When an O atom (bonded to 1 In, 1 Ga and 1 Zn; 3.27 Å from the defect) (the lower in coupling of 2 such) at an O vacancy (charge 0; the missing O was bonded to 1 In, 1 Ga and 2 Zn; nearest metals Zn at 1.4 Å, Zn at 1.7 Å, In at 2.3 Å, Ga at 2.7 Å and Ga at 3.1 Å) in a-InGaZnO₄ obtained at a quenching rate of 3 K ps⁻¹ is calculated with LAK on r²SCAN geometries (remark: such values missed their lab check; a learned potential made the glass; includes a lasting rearrangement of the glass), the ¹⁷O quadrupolar coupling constant C_Q is 2.88 MHz.
We ran r²SCAN+rVV10 on the reaction O-H* + SiMe3(OMe) + NH3 → O-SiMe3* + MeOH + NH3 (first ligand exchange) on α-cristobalite SiO₂(101) with single silanols (one OH per surface Si) at 4.9 per nm² (1.63 nm² cell) (remark: the saddle covers only a later part of the step) and found that its Bader partial charge of the reacting silicon atom at the transition state is 3.07 e and its Bader partial charge of the reacting nitrogen atom at the transition state is -1.10 e.
When an F atom (in F4S, which has no bond to the surface; bonded to S; accepting an H bond from O; one of 2 alike) of reacted SF6 (split into F4S (with no bond to the surface) and 2 × F (on Ti)) on fully oxygen-covered TiN(111), with the O adatoms extending the N sublattice and a third of them carrying H (coverage 1.08 per nm²) is calculated with r²SCAN ΔSCF on r²SCAN+rVV10 geometries (remark: not checked against measurements; an idealized termination; other products may be lower), the initial-state term of ΔEB(F 1s) relative to F attached to S in SF₆ gas, after adding the work function Φ of the adsorbate-free surface is -2.88 eV.
When tetragonal Au₃Cd₅ in I4/mcm, no. 140 (r2SCAN structure) is calculated with PBEsol + Boltzmann transport with a constant mean free path (remark: the same calculation in r2SCAN missed its lab check), the low-field Hall coefficient R0 for H ∥ a at T = 295 K is -3.46 ×10⁻¹⁰ m³/C, the low-field ordinary Hall coeff. (295 K, B ∥ c, n-type negative) is -8.64 ×10⁻¹⁰ m³/C and the orientation-averaged normal Hall coefficient at 295 K (low field, negative for n-type conduction) is -5.19 ×10⁻¹⁰ m³/C.
We ran B2GP-PLYP-D3(BJ)//ωB97X-D3(BJ) on the gas-phase dissociative electron attachment e⁻ + BeS → Be + S⁻ (remark: not checked against measurements) and found that its thermodynamic threshold (T = 0 K) is 1.26 eV.
When Cu(C₂O₄)(OH)²⁻ (aq) (linear, singlet, ligand bound by 1 carboxyl O; ligand, in any protonation state: oxalate) is calculated with ωB97M-V/SMD//B3LYP-D4 with 12 explicit outer waters, the total outer-water charge (IAO) is -0.62 e.
We ran vdW-DF2 on SiPh(OMe)3 adsorbed on bare Mo(110) (coverage 0.65 per nm², intact) (remark: the same calculation in r2SCAN+rVV10 missed its lab check) and found that its adsorption energy (negative if bound) is -1.96 eV.
When the reaction CH3CHC* → CH2CHC* + H* on Ru(10-15) is calculated with optB88-vdW//rev-vdW-DF2 (remark: not checked against measurements), the reaction energy at infinite separation of the adsorbed species is -0.55 eV.
We ran CCSD(T)//ωB97X-D3(BJ) on gaseous Ir(OAc) (name: (acetato)iridium) (remark: not checked against measurements; a ground state's spin is unsure) and found that its first adiabatic ionization energy is 7.65 eV and its E(neutral) − E(anion) with both at the neutral equilibrium geometry is 1.37 eV.
We ran ωB97M-V//r²SCAN+rVV10 on the reaction [C2H5S]* + Hf(NMe2)4 → NMe2* + [C2H5S]Hf(NMe2)3 (Hf(NMe2)4 = tetrakis(dimethylamido)hafnium) at a full inhibitor layer of ethanethiol (bound by EtSH + OH* → C2H5S* + H2O; 3.3 per nm²), less one molecule per cell, on amorphous HfO₂ with 6.7 OH/nm² (1.19 nm² cell) (remark: not checked against measurements; one patch of a glass that a learned potential made; the separated products may be too high) and found that its reaction energy from the separated reactants to the separated products is 0.30 eV.
We ran PBE0-D3(BJ)//ωB97X-D3(BJ) on the gas-phase oxidative addition of SiH₂Cl₂ to W(CO)₅ to form W(SiH₂Cl)Cl(CO)₅ (remark: the same calculation in ωB97M-V missed its lab check on transition metals' reaction enthalpies) and found that its H(products) − H(reactants) at 298 K is -34.2 kJ/mol.
When one H2O molecule in organosilicate glass (SiCOH) with CH3/Si = 2/3 (Si₂₇C₁₈O₄₅H₅₄ model) (at one cell's bottleneck, centred 1.61 Å from the nearest atom of the undisturbed glass, closest contact H to O 2.07 Å) is calculated with transition-state theory on r²SCAN+rVV10 (remark: not checked against measurements; the glass is a bond-switching model; may hold only below about 10^5 Pa; a lower path may be missing; uncertain by an order of magnitude or more; a real film may be far more permeable), the decadic logarithm of the gas permeability coefficient in mol·m⁻¹·s⁻¹·Pa⁻¹ for that cell at infinite dilution and 25 °C is -13.3.
We ran RPBE on the Σ37 (610)[001] symmetric tilt grain boundary in CsCl-type NiAl (remark: not checked against measurements) and found that its work of separation, W_sep is 3.12 J/m^2.
We ran HSE06 ΔSCF on r²SCAN+rVV10 geometries on a Hf atom (in Cl2Hf; bonded to 2 Cl, and to 2 O of the surface) of the adsorbed product of the step O-H* + O-HfCl3* → (O)2HfCl2* + HCl (earlier: HfCl4 binds at O-H and loses Cl as HCl) on OH/H-terminated Si(100)-(2×1) (one of each per dimer, all OH on the same side of the dimer row) (coverage 0.85 per nm²) (remark: its lab check passed, but had no case like this; its calibration, in a metal, may not carry over; the product may have lower forms; less sure, as electrons probably drifted into a level that the hole pulls down; less sure for a transition metal in a compound) and found that its Hf 4f7/2 XPS peak position on a binding-energy scale zeroed at the adsorbate-free surface's vacuum level and calibrated with one measured line is 21.55 eV.
When an adlayer of atomic I on Si-terminated TiSi(210) (axes b < c < a) (0.97 nm² cell) is calculated with RPBE//rev-vdW-DF2 (remark: not checked against measurements), the adlayer formation energy per adsorbate at 1.0/nm², with gas-phase I2 as the reference state is -1.09 eV, the adlayer formation energy per adsorbate at 3.1/nm², with gas-phase I2 as the reference state is -1.11 eV, the adlayer formation energy per adsorbate at 4.1/nm², with gas-phase I2 as the reference state is -1.11 eV, the adlayer formation energy per adsorbate at 5.1/nm², with gas-phase I2 as the reference state is -1.01 eV, the adlayer formation energy per adsorbate at 6.2/nm², with gas-phase I2 as the reference state is -0.92 eV and the adlayer formation energy per adsorbate at 7.2/nm², with gas-phase I2 as the reference state is -0.85 eV.
When the [VF₂(H₂O)₄]⁺ cation in water (octahedral, triplet) is calculated with ωB97M-V/SMD//B3LYP-D4 with no outer waters, the HOMO energy is -9.709 eV, the lowest unoccupied MO energy (orbital may be spatially diffuse) is 0.011 eV, the ΔG_solv (implicit solvent) is -381.3 kJ/mol and the dipole moment (origin at the center of mass) is 11.58 D.